compound & theory & remark & result \\
\hline
N-site Ge substitutional in a freestanding hexagonal BN sheet & r²SCAN+rVV10 & depends on the cell's size; not checked against measurements & formation energy when neutral (from diamond-structure Ge and N2 gas) 7.94 eV \\
a vacancy of S in free-standing monolayer 1T-PtS2 & HSE06 & a hybrid suits the metal reservoir poorly; not checked against measurements & formation enthalpy of the neutral defect relative to α-S 2.02 eV; E_f (q = 0, Pt-rich) 1.30 eV; E_f (q = 0, S-rich) 2.02 eV \\
O2 on Se's site in free-standing monolayer 2H-WSe2 & rev-vdW-DF2 & not checked against measurements & formation energy of the neutral defect relative to gas-phase O₂ and solid Se -2.34 eV \\
single Ge atom adsorbed on a suspended 2H-MoS₂ monolayer & rev-vdW-DF2 & not checked against measurements & formation energy when neutral (from diamond-structure Ge) 2.48 eV \\
Sb substituting for Se in free-standing monolayer 2H-MoSe₂ & r²SCAN+rVV10 & not checked against measurements & E_f (q = 0) vs. solid Sb and solid Se 2.17 eV \\
Pt substituting for Mo in free-standing monolayer 2H-MoTe₂ & r²SCAN+rVV10 & a lower bound, as the guest's own compounds aren't counted; not checked against measurements & formation energy of the neutral defect under Mo-rich conditions, with μ_Pt referenced to fcc Pt 2.02 eV; formation energy of the neutral defect under Te-rich conditions, with μ_Pt referenced to fcc Pt 1.36 eV \\
free-standing monolayer 2H-WS₂ with C replacing S next to a vacancy of S in the opposite S plane & HSE06 & a lower bound, as the guest's own compounds aren't counted; not checked against measurements & neutral formation energy, W-rich, with C from graphite 3.00 eV; neutral formation energy, S-rich, with C from graphite 5.74 eV \\
In_Bi in free-standing monolayer BiOCl & HSE06 & not checked against measurements & E_f (q = 0) vs. solid In and solid Bi -0.26 eV \\
F_Se in free-standing monolayer penta-PdSe₂ & HSE06 & a hybrid suits the metal reservoir poorly; not checked against measurements & formation energy of the neutral defect relative to gas-phase F₂ and solid Se -0.46 eV \\
W-for-Zr substitution in a freestanding 1T-phase ZrSe₂ monolayer & r²SCAN+rVV10 & not checked against measurements & formation energy when neutral (from bcc W and hcp Zr) 4.51 eV \\
a vacancy of Te in free-standing monolayer GaTe & HSE06 & not checked against measurements & uncharged defect formation energy with solid tellurium as the reservoir 2.67 eV; E_f (q = 0, Ga-rich) 1.74 eV; E_f (q = 0, Te-rich) 2.67 eV \\
Sb-for-Sn substitution in a freestanding 1T-phase SnS₂ monolayer & r²SCAN+rVV10 & not checked against measurements & E_f^0 referenced to solid antimony and α-tin 1.28 eV \\
single Cl-for-N substitution in a free-standing monolayer of beta-ZrNCl & r²SCAN+rVV10 & depends on the cell's size; a carrier spreads over the cell; the same atoms are lower as another defect; not checked against measurements & formation energy when neutral (from Cl2 gas and N2 gas) 3.48 eV \\
Bi adatom defect on a suspended 1T-HfSe₂ monolayer & r²SCAN+rVV10 & not checked against measurements & uncharged defect formation energy with solid bismuth as the reservoir 2.19 eV \\
F-for-Se substitution in a freestanding 1T-phase PtSe₂ monolayer & HSE06 & a hybrid suits the metal reservoir poorly; a lower bound, as the guest's own compounds aren't counted; not checked against measurements & neutral dopant formation energy in Pt-rich conditions with F₂(g) as the F reference -1.28 eV; neutral dopant formation energy in Se-rich conditions with F₂(g) as the F reference -0.50 eV \\
an adatom of Zr on free-standing monolayer 1T-ZrS2 & r²SCAN+rVV10 & not checked against measurements & neutral defect formation energy (hcp zirconium reference) 0.38 eV; E_f (q = 0, Zr-rich) 0.38 eV; E_f (q = 0, S-rich) 5.57 eV \\
single Au atom adsorbed on a free-standing buckled antimonene monolayer & rev-vdW-DF2 & depends on the cell's size; not checked against measurements & neutral defect formation energy referenced to fcc Au 1.37 eV \\
Bi_In in free-standing monolayer InSe & rev-vdW-DF2 & not checked against measurements & E_f (q = 0) vs. solid Bi and solid In 1.35 eV \\
Si on an outer site of N in free-standing monolayer WSi2N4 & HSE06 & depends on the cell's size; not checked against measurements & formation energy when neutral (from diamond-structure Si and N2 gas) 5.40 eV \\
vacancy of Se beside a vacancy of Se across the layer in free-standing monolayer GeSe (puckered) & r²SCAN+rVV10 & the same atoms are lower as another defect; not checked against measurements & uncharged defect formation energy with solid selenium as the reservoir 3.35 eV; E_f (q = 0, Ge-rich) 3.01 eV; E_f (q = 0, Se-rich) 3.35 eV \\
single F atom adsorbed on the Se side of free-standing 2H Janus MoSSe monolayer & rev-vdW-DF2 & not checked against measurements & uncharged-defect formation energy (μ from F₂ gas) -0.73 eV \\
Ir_Pd in free-standing monolayer penta-PdS₂ & rev-vdW-DF2 & a lower bound, as the guest's own compounds aren't counted; not checked against measurements & formation energy of the neutral defect under S-rich conditions, with μ_Ir referenced to fcc Ir 0.51 eV; formation energy of the neutral defect under Pd-rich conditions, with μ_Ir referenced to fcc Ir 1.09 eV \\
substitutional Cl on the Se site in a freestanding puckered SnSe monolayer & r²SCAN+rVV10 & depends on the cell's size; not checked against measurements & formation energy of the neutral defect relative to gas-phase Cl₂ and solid Se 0.14 eV \\
P on Se's site in free-standing monolayer 1T-SnSe2 & HSE06 & a lower bound, as the guest's own compounds aren't counted; not checked against measurements & neutral-defect formation energy (tin-rich, P from black phosphorus) 1.49 eV; neutral-defect formation energy (selenium-rich, P from black phosphorus) 2.10 eV \\